DFT results

crystal, symmetry, system, functional, remark, result
ordered Sc0.125Al0.875N, #8, "Gd-for-Sc substitution (Gd_Sc), ordered alloy", HSE06, -, ZPL (e⁻ capture at q = +1) 4.76 eV; reorganization energy for electron capture by the q = +1 defect 0.78 eV; average vibrational quantum for electron capture by a centre of charge +1 71 meV; lower bound on the HR factor for electron capture at charge +1 11.0; classical CC-diagram barrier to nonradiative electron trapping by a defect of charge +1 5.13 eV; peak emission energy E_em for electron capture at charge +1 (if radiative) 3.99 eV
wurtzite AlN with Sc on an Al site paired with a vacant N site at the 180° domain wall on (21-30), -, "array of kinks spaced 2.5 cells apart on an IDB*, wall moves as the kinks move, defect of charge +1 with its members at (0.333, 0.667, 0) and (-0.333, 0.333, 0) of the non-polar parent cell, wall area 123 Å²/defect", r2SCAN on r2SCAN+rVV10 geometries, not checked against measurements, "domain-wall motion barrier without the defect, for the same wall area 1.519 eV"
amorphous Ga-Zn oxide (Ga:Zn = 5:1), -, "O atom (bonded to 2 Ga and 1 Zn at 1.82 to 1.91 Å), defect-free, quenched sample 5", r2SCAN with semicore states, such values missed their lab check; a learned potential made the glass, ¹⁷O quadrupolar coupling constant C_Q 5.41 MHz
"fluorinated rutile GeO2(110), with 5.6 terminal F and 5.6 bridging F per nm², after adsorbing 7.5 HF per nm²", -, "removal of one surface atom as H2O(g), 1.07 nm² cell", HSE06//r2SCAN+rVV10, "not checked against measurements; a rebuilt layer, which a real surface needn't reach; an upper bound; sensitive to the slab's thickness", "minimum removal energy over the sites sampled, any ligands coming from the surface 1.37 eV"
elementary step H2O* → OH* + H* on CO-covered Ru(0001) with 9.8 preadsorbed CO per nm², -, in-plane cell area 1.02 nm², RPBE//rev-vdW-DF2, any barrier to entering the layer is left out, apparent activation energy relative to the gas-phase reactant 1.16 eV
ligand detachment step Pt(CH3C(O)CHC(CH2)O)(CH3COCHCOCH3)* → Pt(CH3COCHCOCH3)* + CH3C(O)CHC(CH2)O* on Pt(111), -, acac: acetylacetonate, r2SCAN+rVV10//rev-vdW-DF2, the same calculation in rev-vdW-DF2 missed its lab check; DFT didn't follow the whole path; the saddle is mainly another motion than the bond's breaking, energy barrier for the surface reaction from the adsorbed initial state 1.15 eV
*CH3N(C)CHCH(O)N(CH2)CH3 → *CH3N(C)CHCH(O)N(CH)CH3 + *H over Co(0001), -, -, harmonic transition-state theory on RPBE//rev-vdW-DF2, -, log10 k_fwd (s⁻¹) at 200 °C 6.6; log10 k_fwd (s⁻¹) at 300 °C 7.8; log10 k_fwd (s⁻¹) at 400 °C 8.7; log10 of the backward rate constant in site⁻¹ s⁻¹ at 300 °C and unit coverages 4.9
gas-phase dissociation IrCp(CO)(thf) → IrCp(CO) + THF, -, thf: tetrahydrofuran, B2GP-PLYP-D3(BJ)//ωB97X-D3(BJ), not checked against measurements; a ground state's spin is unsure, D_0 1.39 eV
gaseous SbMe2(NiPr2), -, name: (diisopropylamido)dimethylantimony, ωB97M-V//ωB97X-D3(BJ), the ion is at best metastable, "E(cation, optimized) − E(cation, neutral geometry) -0.37 eV"
reaction HfH(cyclo[CCHCHCHCH])Cl* → Hf(cyclo[CCHCHCHCH])Cl* + H* on Hf/N-terminated HfN(100), -, -, rev-vdW-DF2, -, breaking Hf-H bond distance at the TS 3.35 Å; magnitude of the TS imaginary frequency with the slab atoms held fixed 371 cm-1; net QTAIM charge on the adsorbate in the transition state -1.00 e; zero-point vibrational energy correction to the forward reaction barrier -0.07 eV
the reaction SiH2I2* → SiHI2* + H* on Si-terminated NbSi2(10-12) precovered with 7.8 CH3O per nm², -, 1.53 nm² cell, harmonic transition-state theory on optB88-vdW//rev-vdW-DF2, "the same calculation in rev-vdW-DF2 missed its lab check on clean surfaces' barriers; the surface itself rearranges; includes a transfer of charge that depends on the cell, and is probably overstated; the barrier may be too high, as the path starts above the reactants' lowest state; the layer rearranges into a higher form than its reference, and a lower one may exist; the barrier may be too low, as DFT didn't follow the whole path", log10 of the backward rate constant in site⁻¹ s⁻¹ at 300 °C and unit coverages 3.5
Ge, -, "interstitial Mn atom (Mn_i), at the measured lattice, charge +2, spin 5/2, about Td symmetry, nucleus: Mn with 10 Ge at 2.57 to 2.88 Å, part of the defect and with the most spin", r2SCAN on HSE06 geometries, -, net unpaired spin inside the atomic Voronoi polyhedron 4.184 electrons
one additional O atom incorporated in an amorphous W2N matrix, -, "single model, ground-state site, W neighbours (2.08, 2.22, 2.30, 2.37, 2.46 Å), ZPE not included", PBEsol on rescaled r2SCAN geometries, "not checked against measurements; the glass itself settled at a site, which makes this unsure; a cell of the glass isn't fully settled; a most stable site has a host atom moved to another place, and a lower one may have been missed; a learned potential made the glass", lowest site solution energy per atom referenced to gaseous O2 in its triplet state -3.58 eV
the reaction Al(CH3)2* + NiCl2* → Al(CH3)2Cl* + NiCl* on Ni(111), -, -, RPBE//rev-vdW-DF2, "only an estimate, as no saddle converged", barrier height from the separately adsorbed reactants 0.51 eV
"O-vacancy defect near the SiO2/Si0.25Ge0.75(001) interface, Si0.25Ge0.75 strain-free", -, "d = 5.6 Å from interface 2 into a-SiO2, local coordination 2 × Si", r2SCAN, one site in one model; shallow levels aren't counted, lowest-energy charge state over the entire Si0.25Ge0.75 bandgap 0.00 e
"Si-doped m-Hf0.25Zr0.75O2 (P21/c), 3.12 cat% Si", -, "fully relaxed Zr24Hf7SiO64 supercell, one special quasi-random structure", r2SCAN+rVV10, -, direction-averaged clamped-strain static permittivity 18.6; smallest eigenvalue of the static ε_r tensor at zero strain change 15.6; intermediate principal static dielectric constant (strain-clamped) 19.2; largest principal static dielectric constant at fixed strain 21.1
antiferrodistortive SrTiO3, -, "Mo-for-Ti substitution (Mo_Ti), charge +1, spin 1/2, about C1 symmetry, nucleus: O with 1 Mo at 1.94 Å, 1 Ti at 2.02 Å and 2 Sr at 2.72 to 2.76 Å, 1.94 Å from the atom with the most spin", r2SCAN on HSE06 geometries, some of the distortion may be the host's own; in a test radical the isotropic part was over 25% off the all-electron value, "isotropic hyperfine parameter a for ¹⁷O -4.25 MHz; axial component of the ¹⁷O hyperfine tensor, (A∥ − A_iso)/2 -7.48 MHz"
ZrN, Fm-3m, Hf on Zr's site at the coherent twin boundary through the cations on (111), PBEsol on r2SCAN geometries, not checked against measurements, "segregation energy at the site closest to the fault plane (negative = bound) 0.076 eV; ΔE_seg (most favorable site near the fault, negative = segregation favored) -0.045 eV"
beta-Ga2O3, C2/m, "Ti on Ga's site next to Zn on Ga's site, in its lowest form at each charge", r2SCAN, its two charges lie on unlike sites or axes; not checked against measurements, (1+/0) level relative to the valence band maximum 0.00 eV; pressure coefficient of ε(+1/0) − E_V 2 meV/GPa; pressure coefficient of the energy separation from the (+1/0) level up to the CBM 43 meV/GPa
clean β2(2×4) reconstruction of GaAs(001), -, "reaction Si2H6(g) → SiH3* + SiH3* (dissociative adsorption; SiH3 goes to the Ga atom and SiH3 to the As atom) at a threefold atom at the trench's edge and the dimer atom that it bears (bare Ga and bare As), A = 2.55 nm² per surface cell", HSE06-D3(BJ)//r2SCAN+rVV10, not checked against measurements, ΔE_ads before reaction (negative if bound) -0.82 eV; ΔE_rxn from the separated reactants to the product -1.40 eV
amorphous In2O3, -, "In atom (bonded to 5 O; to 6 O without the defect; 2.89 Å from the defect) at an O vacancy holding two H (charge +2; as one H on metal and a hydroxyl; the missing O was bonded to 3 In; nearest metals In at 2.2 Å, In at 2.3 Å, In at 2.4 Å, In at 3.2 Å and In at 3.2 Å)", HSE06 on r2SCAN geometries, "such values missed their lab check, which had only other elements; a learned potential made the glass", nuclear quadrupole interaction constant C_Q(¹¹⁵In) -351 MHz
reaction Ni(acac)2* → Ni(CH3C(O)CHC(CH2)O)(acac)* + H* on Ni/Si-terminated NiSi(111) precovered with 2.6 H per nm², -, "1.54 nm² cell, acac: acetylacetonate", rev-vdW-DF2, this method missed its lab check on clean surfaces' barriers; it binds differently on the clean surface, "coverage-induced shift of the transition-state energy from its clean-surface value, both relative to the gas phase 0.78 eV"
ZnSe, -, "Ga-for-Zn substitution (Ga_Zn), 1×10²⁰ cm⁻³ of defects in the +1 charge state, neglecting phonon-carrier scattering", HSE06 (partly with r2SCAN force constants) + T-matrix and Boltzmann transport, the same calculation in r2SCAN missed its lab check on dopants that give free carriers, ⟨τ_ph-def⁻¹⟩ at 0.5 THz (mass difference only) 8.5e-05 ns⁻¹; ⟨τ_ph-def⁻¹⟩ at 1 THz (mass difference only) 0.0020 ns⁻¹; ⟨τ_ph-def⁻¹⟩ at 1.5 THz (mass difference only) 0.021 ns⁻¹; ⟨τ_ph-def⁻¹⟩ at 2 THz (mass difference only) 0.17 ns⁻¹; ⟨τ_ph-def⁻¹⟩ at 3 THz (mass difference only) 0.25 ns⁻¹
GaN, -, "B–Ca complex (B_Ga–Ca_Ga), charge 0, spin 1/2, about Cs symmetry, nucleus: Ga with 4 N at 1.95 Å, 3.46 Å from the atom with the most spin", DD-PBE0 on HSE06 geometries, the isotropic part lacks core polarization, A_iso(⁶⁹Ga) -9.49 MHz; axial hyperfine coupling constant b of ⁶⁹Ga (with A∥ = a + 2b) 0.49 MHz